Calculated properties

When a neutral Mo interstitial in MoSeTe [P-6m2] (24-atom cell, from the pure elements) is calculated with GGA-PBE (remark: doubtful: it includes the strain energy of another functional's geometry), the energy of formation is 3.1 eV. When B₂NAs [Cm, no. 8] is calculated with optB88-vdW, the near-Fermi-level density of states (DOS, window half-width ≈ 0.4 eV) is 0.036 states/eV per atom. We ran GGA-PBE on Al substituting for Si (site 6 of 7) in 21R-SiC [R3m] (14.3% Al) and found that its computed largest energy gap near the Fermi level is 0.897 eV and its computed ε(lowest unoccupied) − ε(highest occupied) is 0.000 eV. Experiment gives undoped SiC (21R, R3m) a band gap of 2.86 eV (exciton energy gap, at 4.2 or 6 K). When CrPSe₄ [C2/m, no. 12] is calculated with DFT-LDA, the maximum local spin moment is 2.619 μ_B. When a nitrogen atom occupying a selenium lattice site in SnZrS₃Se [P3m1, no. 156] (substituted fraction x = 1/4) is calculated with DFT-LDA (remark: doubtful: it includes the strain energy of another functional's geometry), the ΔE_sub is 2.0 eV. We ran LAK on a (0001)-oriented surface of AuAg₃S₂ [R32, no. 155] (5.5 Å thick film) and found that its CBM depth below vacuum is 4.8 eV. We ran r2SCAN meta-GGA on a (110)-oriented surface of GaLaSb₂ [C222₁, no. 20] (4.3 Å thick film) (remark: doubtful) and found that its near-Fermi-level density of states (DOS, window half-width ≈ 0.2 eV) is 0.559 states/eV per atom. We ran LAK on Al₂Ga₃Sb₅ [R3m, no. 160] (remark: doubtful: it includes the strain energy of another functional's geometry) and found that its formation enthalpy is -0.3 eV per atom. We ran GGA-PBE on SrBa₃F₈ [Pm3̄m, no. 221] (remark: doubtful: it includes the strain energy of another functional's geometry) and found that its formation enthalpy is -3.9 eV per atom. When a freestanding sheet of SnGeSe₂ [Pmc2₁, no. 26] (2-layer stack) is calculated with SCAN (remark: doubtful), the CBM depth below vacuum is 4.0 eV. We ran revPBE on a (111) surface slab of Au (≈9 Å thick, Au → Fe substitution at the outermost Au sites) and found that its spin polarization near E_F is -52.14 % and its maximum local spin moment is 3.128 μ_B. We ran GGA-PBE on the (11-20) surface of Au6Cu [R-3m] (4.4 Å film) and found that its surface energy σ is 1.0 J/m2. We ran vdW-DF-cx on a (101̄0)-oriented surface of MoVC₂ [R3̄m, no. 166] (5.2 Å thick film) and found that its computed electronic band gap is 0.0 eV. When a (112̄0)-oriented surface of SrBaF₄ [R3̄m, no. 166] (8.6 Å thick film) is calculated with GGA-PBE, the average distance from each atom to its closest neighbor is 2.509 Å, the slab thickness d between the centres of the outermost atoms is 6.507 Å and the shortest nearest-neighbor distance is 2.430 Å. We ran DFT-LDA on a sheet of Ge2SSe [Pmc21] (1 layer) and found that its CBM depth below vacuum is 3.9 eV. We ran PET-OMAD-S (machine-learned potential) on Pb₂W [P6₂22, no. 180] and found that its atomic volume is 22 Å^3/atom.